DFT results

Q: What does HSE06 + transition-state theory with a kT/h prefactor give for a silicon dangling bond back-bonded to three oxygen atoms near the interface of SiO2 with Si0.75Ge0.25(001) coherently strained to Si (3.6 Å into the amorphous SiO2 from interface 2, total charge 0, reaction: Si-F + H2O → Si-OH + HF) (remark: one path at one site in one model; the products have a lower arrangement; not checked against measurements)?
A: The log10 of the reverse-reaction rate per second with zero-point vibrational energy correction, 125 °C is 6.3 and the log10 of the reverse-reaction rate per second with zero-point vibrational energy correction, 400 °C is 9.3.

Task: estimate the B2GP-PLYP-D3(BJ)//ωB97X-D3(BJ) result for gaseous SnEt4 (name: tetraethyltin) (remark: not checked against measurements).
Answer: ionization energy without geometry relaxation 8.75 eV and adiabatic ionisation energy 7.90 eV

Q: What does r²SCAN with half a core hole give for an O atom (neighbours Ga at 1.89 Å (which has 4 O), Zn at 1.95 Å (4 O), In at 2.30 Å (6 O), In at 2.50 Å (5 O); 3.98 Å from the defect) at an O vacancy (charge +2; the missing O was bonded to 3 In and 1 Zn; nearest metals In at 2.1 Å, Zn at 2.2 Å, In at 2.4 Å, In at 2.9 Å and Ga at 3.0 Å) in non-crystalline InGaZnO4 (remark: such values missed their lab check; a learned potential made the glass)?
A: The O K-edge absorption onset shift relative to the same atom without the defect is -0.74 eV and the O K-edge NEXAFS centroid shift referenced to the same atom without the defect is -0.52 eV.

Q: What does r²SCAN-D4//PBE0-D3(BJ) give for the gas-phase reaction ZrCl4 + H2O → ZrCl3(OH) + HCl (remark: not checked against measurements)?
A: The reaction enthalpy at 298 K is 15.5 kJ mol⁻¹.

Q: What does RPBE//rev-vdW-DF2 give for the reaction SiH3CH3* → SiH2CH3* + H* on Si-terminated Mo3Si(110) (remark: not checked against measurements)?
A: The ΔE of reaction with adsorbates at infinite separation is 0.09 eV.

Q: What does r2SCAN meta-GGA give for the Ge vacancy at the perfect screw dislocation in Ge (Fd-3m) (Burgers vector 1/2⟨110⟩, line along ⟨110⟩, core structure: glide set, reconstructed with a double period, one defect per 16.1 Å of line)?
A: The separation between the most favourable binding site and the centre of the dislocation core in charge state 0 is 3.0 angstrom and the ΔV/V (Voronoi) of its most favorable site in the clean core (q = 0) is 5.4 %.

Task: estimate the optB88-vdW//r²SCAN+rVV10 result for the reaction C4H12NOSi* + H2O → C4H13NOSi + OH* at a full inhibitor layer of bis(dimethylamino)dimethylsilane (bound by SiMe2(NMe2)2 + H* → SiC4H12N* + C2H7N; 3.1 per nm²) on amorphous Ta2O5 with 4.7 OH per nm² (1.27 nm² cell) (remark: r2SCAN+rVV10 missed its lab check on layers' densities and losses; one patch of a glass that a learned potential made; the slab has a lower form).
Answer: E(adsorbed products) − E(separated reactants) 0.50 eV, reaction energy between isolated reactants and isolated products 1.35 eV and by-product desorption energy 0.86 eV

Q: What does transition-state theory on HSE06-D3(BJ)//r²SCAN+rVV10 give for the reaction [C6H14Si]H* + RuO4 → [C6H14Si]ORuO2(OH)* at a full inhibitor layer of butyl(dimethylamino)dimethylsilane (bound by SiMe2(nBu)(NMe2) + H* → SiC6H15* + C2H7N; 2.1 per nm²) on amorphous SiO2 with 4.1 OH per nm² (1.45 nm² cell, gas at 10 Pa) (remark: not checked against measurements; its electronic state is in doubt; one patch of a glass that a learned potential made; the product can fall back, so it assumes a further step that takes 1 s; the slab has a lower form; with estimated vibrations)?
A: The log₁₀ of the net reaction rate per surface site (s⁻¹) at 150 °C, side reactions ignored is -2.7, the log₁₀ of the net reaction rate per surface site (s⁻¹) at 250 °C, side reactions ignored is -2.0 and the log₁₀ of the net reaction rate per surface site (s⁻¹) at 350 °C, side reactions ignored is -1.4.

Q: What does RPBE on rescaled r²SCAN geometries give for a free-standing 1.13 nm thick (110) film of MoSi2 (I4/mmm) (thickness: 5 atomic layers, top-side adsorbate: ordered N at 5.6 atoms/nm², temperature: 300 K, transport direction: [1-10]) (remark: not checked against measurements)?
A: The width-normalised Sharvin conductance G_Sh/W is 3.67 G₀/nm, the ballistic conductance per unit area is 0.249 ×10¹⁵ S/m², the ballistic G/A as a fraction of the bulk value is 2.15, the relative conductivity σ/σ_bulk (constant-τ approximation, same τ for both) is 1.03 and the fraction of the adsorbate-free film's ballistic conductance along the same lattice direction is 0.647.

Task: estimate the PBE0-D3(BJ)//ωB97X-D3(BJ) result for gaseous RhH(CO) (name: carbonylhydridorhodium) (remark: not checked against measurements).
Answer: ionization energy without geometry relaxation 8.20 eV, adiabatic ionisation energy 8.13 eV, EA_vert 0.59 eV, adiabatic electron affinity (AEA) 1.23 eV and VDE of the anion 2.09 eV

Q: What does ωB97M-V//ωB97X-D3(BJ) give for the gas-phase dissociative ionization e⁻ + TaCl4(OSiMe3) → TaCl3(OSiMe3) + Cl⁺ + 2 e⁻ (remark: not checked against measurements)?
A: The thermochemical threshold E_th(0 K) is 16.89 eV.

Task: estimate the r²SCAN+rVV10 on r²SCAN geometries result for Co interstitial in a-TiO2 (q = +3, mean over supercells) (remark: not checked against measurements; a learned potential made the glass; an electronic state is unsure).
Answer: barrier to diffuse 10 Å from its lowest-energy site 2.09 eV